Computed values

According to r²SCAN, Ca3InP3 (space group Pnma) has a n(In 5s) per atom summed over filled states of 1.0, a band center ε_5s − E<sub>VBM</sub> of occupied In states of -6.63 eV, a n(In 5p) per atom summed over filled states of 2.0, a n(P 3p) per atom summed over filled states of 4.6 and a band center ε_3p − E<sub>VBM</sub> of occupied P states of -1.78 eV.
At the r²SCAN level, Y4Co3Cu (space group Pmm2) shows a n(Y 4d) per atom summed over filled states of 2.1, an occupied Y 4d band center relative to the Fermi level of -1.80 eV, a n(Co 3d) per atom summed over filled states of 7.9, an occupied Co 3d band center relative to the Fermi level of -2.03 eV, a n(Cu 3d) per atom summed over filled states of 9.7 and an occupied Cu 3d band center relative to the Fermi level of -3.54 eV.
According to r²SCAN+rVV10, C<sub>14</sub>H<sub>12</sub>IN<sub>3</sub>O<sub>6</sub> (space group P-1) has a n(C 2p) per atom summed over filled states of 2.6, a band center ε_2p − E<sub>VBM</sub> of occupied C states of -5.74 eV, a n(H 1s) per atom summed over filled states of 0.6, a band center ε_1s − E<sub>VBM</sub> of occupied H states of -6.61 eV, a n(O 2p) per atom summed over filled states of 4.4 and a band center ε_2p − E<sub>VBM</sub> of occupied O states of -5.01 eV.
According to r²SCAN+rVV10, C<sub>16</sub>H<sub>12</sub>Br<sub>2</sub>N<sub>2</sub> (space group Cc) has a n(Br 4p) per atom summed over filled states of 5.0 and a band center ε_4p − E<sub>VBM</sub> of occupied Br states of -3.40 eV.
At the r²SCAN level, C2 Ge1 Ti4 Zn1 (space group P-6m2) shows a n(Ge 4p) per atom summed over filled states of 2.9, an occupied Ge 4p band center relative to the Fermi level of -3.19 eV, a n(C 2p) per atom summed over filled states of 3.4 and an occupied C 2p band center relative to the Fermi level of -3.49 eV.
According to r²SCAN+rVV10, Ag1 Cs2 I6 La1 (space group P-3m1) has a n(Cs 5p) per atom summed over filled states of 6.0, a band center ε_5p − E<sub>VBM</sub> of occupied Cs states of -7.95 eV, a n(Ag 4d) per atom summed over filled states of 9.9, a band center ε_4d − E<sub>VBM</sub> of occupied Ag states of -2.83 eV, a n(La 5d) per atom summed over filled states of 1.9 and a n(La 4f) per atom summed over filled states of 0.2.
At the r²SCAN level, K2 Mg1 O11 U3 (space group R-3c) shows a n(O 2p) per atom summed over filled states of 4.6 and a band center ε_2p − E<sub>VBM</sub> of occupied O states of -2.41 eV.
At the r²SCAN level, Ba2 C1 F2 O3 (space group Pbcn) shows a n(F 2p) per atom summed over filled states of 5.8 and a band center ε_2p − E<sub>VBM</sub> of occupied F states of -2.82 eV.
According to r²SCAN+rVV10, La3 Si1 Te2 (space group Fddd) has a n(Te 5s) per atom summed over filled states of 1.6, an occupied Te 5s band center relative to the Fermi level of -11.85 eV, a n(Te 5p) per atom summed over filled states of 4.4 and an occupied Te 5p band center relative to the Fermi level of -3.58 eV.
According to r²SCAN+rVV10, Au1 Ba1 Se3 Y1 (space group C2/m) has a n(Ba 5p) per atom summed over filled states of 6.0, a band center ε_5p − E<sub>VBM</sub> of occupied Ba states of -12.97 eV, a n(Y 4d) per atom summed over filled states of 1.8, a n(Au 5d) per atom summed over filled states of 9.7, a band center ε_5d − E<sub>VBM</sub> of occupied Au states of -3.70 eV and a n(Se 4p) per atom summed over filled states of 4.9.
According to r²SCAN, AlSnIrO6 (space group P-31c) has a n(Ir 5d) per atom summed over filled states of 6.4, a band center ε_5d − E<sub>VBM</sub> of occupied Ir states of -4.21 eV, a n(O 2p) per atom summed over filled states of 5.0 and a band center ε_2p − E<sub>VBM</sub> of occupied O states of -4.18 eV.
At the r²SCAN+rVV10 level, La1 Te2 Y1 (space group R-3m) shows a n(Te 5p) per atom summed over filled states of 4.4 and an occupied Te 5p band center relative to the Fermi level of -4.35 eV.
According to r²SCAN, As1 C2 Hf4 Te1 (space group P-6m2) has a n(Hf 5d) per atom summed over filled states of 3.0, a n(C 2p) per atom summed over filled states of 3.4, an occupied C 2p band center relative to the Fermi level of -3.49 eV, a n(As 4s) per atom summed over filled states of 1.5, an occupied As 4s band center relative to the Fermi level of -11.08 eV and a n(As 4p) per atom summed over filled states of 3.8.
According to r²SCAN, Cu3 Mg3 Y1 (space group P6<sub>3</sub>/m) has a n(Y 4d) per atom summed over filled states of 2.6, an occupied Y 4d band center relative to the Fermi level of -2.34 eV, a n(Cu 3d) per atom summed over filled states of 9.8 and an occupied Cu 3d band center relative to the Fermi level of -3.25 eV.
According to r²SCAN, Co1 Mg1 Pr4 (space group F-43m) has a n(Pr 5d) per atom summed over filled states of 2.4, an occupied Pr 5d band center relative to the Fermi level of -1.18 eV, a n(Co 3d) per atom summed over filled states of 7.9 and an occupied Co 3d band center relative to the Fermi level of -1.52 eV.
At the r²SCAN+rVV10 level, C1 Se2 Ta2 (space group P-3m1) shows a n(Ta 5d) per atom summed over filled states of 3.8, a n(C 2p) per atom summed over filled states of 3.4, an occupied C 2p band center relative to the Fermi level of -5.07 eV, a n(Se 4p) per atom summed over filled states of 4.3 and an occupied Se 4p band center relative to the Fermi level of -3.51 eV.